First-principles data

In3Al3N4P2 in P3m1, neutral In vacancy (site 2 of 3), pure-element reservoirs, 36-atom supercell; DFT (PBE); formation enthalpy -0.56 eV
antifluorite Rh2As, neutral native Rh interstitial, supercell of 24 atoms, under arsenic-rich conditions; DFT (r2SCAN) (remark: doubtful); formation enthalpy 3.13 eV
Na3VO4 in I-42m, neutral vanadium vacancy, pure-element reservoirs, 32-atom supercell; DFT (r2SCAN) (remark: doubtful: it includes the strain energy of another functional's geometry); formation enthalpy 13.98 eV
Mg2CdHgTe4 in P1, neutral Hg vacancy, pure-element reservoirs, 32-atom supercell; PET-OMat-S (machine-learned potential); formation enthalpy 1.94 eV
rock-salt PbTe in Fm-3m, neutral Pb-on-Te antisite, 32-atom cell, Te-rich; DFT (r2SCAN) (remark: doubtful); formation enthalpy 3.41 eV
MgB2Si2 in P21/c, neutral Mg vacancy, pure-element reservoirs, 30-atom supercell; DFT (PBEsol); formation enthalpy 2.35 eV
cubic RbMgF3, neutral Rb vacancy, pure-element reservoirs, 40-atom supercell; PBE+D3(BJ) (remark: doubtful: it includes the strain energy of another functional's geometry); formation enthalpy 6.75 eV
InAlPAs in P3m1, neutral P vacancy, 36-atom cell, from the pure elements; DFT (PBE) (remark: doubtful: it includes the strain energy of another functional's geometry); formation enthalpy 2.91 eV
Na2Zn2AsSb in P4mm, neutral Zn-on-Na antisite (9-fold site), 24-atom cell, from the pure elements; PET-OMat-S (machine-learned potential); formation enthalpy 1.62 eV
Ga3AlP3As in R3m, neutral P vacancy (site 2 of 3), pure-element reservoirs, 32-atom supercell; PBE+D3(BJ) (remark: doubtful: it includes the strain energy of another functional's geometry); formation enthalpy 3.23 eV
BiSbTe3, neutral Te vacancy (next to 2 Bi and 1 Sb) in a sheet, 20-atom cell, from the pure elements; PET-OMAD-S (machine-learned potential); formation enthalpy 1.25 eV
B3 AlP, neutral Al vacancy, supercell of 54 atoms, under phosphorus-rich conditions; SevenNet-l3i5+D3(BJ) (machine-learned potential); formation enthalpy 2.10 eV
Li3Ga2 in R-3m, neutral Ga vacancy, supercell of 35 atoms, under gallium-rich conditions; PET-MAD-S 1.6 (machine-learned potential); formation enthalpy 1.29 eV
cubic SrF2, neutral F vacancy, supercell of 24 atoms, under fluorine-rich conditions; SevenNet-l3i5+D3(BJ) (machine-learned potential); formation enthalpy 6.60 eV
SnGe3 in P3m1, neutral Ge vacancy (site 5 of 6), supercell of 32 atoms, under germanium-rich conditions; r2SCAN+rVV10 (remark: doubtful: it includes the strain energy of another functional's geometry); formation enthalpy 2.14 eV
In3GaSe4 in P3m1, neutral Se vacancy (site 1 of 4), 32-atom cell, from the pure elements; PBE+D3(BJ); formation enthalpy 2.18 eV
HfTiZr2O8 in C222, neutral Zr vacancy, pure-element reservoirs, 36-atom supercell; DFT (PBEsol); formation enthalpy 17.05 eV
SiGe3N4O2 in P1, neutral O vacancy (next to 2 Ge), pure-element reservoirs, 30-atom supercell; DFT (PBEsol); formation enthalpy 3.17 eV
yuanjiangite (AuSn), neutral B in an interstitial position, supercell of 32 atoms, under gold-rich conditions; optB88-vdW (remark: doubtful: it includes the strain energy of another functional's geometry); formation enthalpy 2.84 eV
Ga2NAs in Cm, neutral N vacancy (site 1 of 4), pure-element reservoirs, 32-atom supercell; MACE-MPA-0 (machine-learned potential); formation enthalpy 1.25 eV
Co2Ni3Al5 in Cmmm, neutral Ni antisite on the Al site (next to 6 Co and 2 Ni), pure-element reservoirs, 40-atom supercell; r2SCAN+rVV10 (remark: doubtful: it includes the strain energy of another functional's geometry); formation enthalpy 1.70 eV
HfTaSe4 in P-3m1, neutral Hf antisite on the Ta site, pure-element reservoirs, 24-atom supercell; optB88-vdW (remark: doubtful); formation enthalpy -1.87 eV
AgAl5S8 in F-43m, neutral S vacancy (next to 4 Al), pure-element reservoirs, 28-atom supercell; r2SCAN+D3(BJ) (remark: doubtful: it includes the strain energy of another functional's geometry); formation enthalpy 4.29 eV
WMo3Te8 in P-6m2, neutral Mo-on-Te antisite (site 4 of 4), 36-atom cell, from the pure elements; rVV10; formation enthalpy 3.85 eV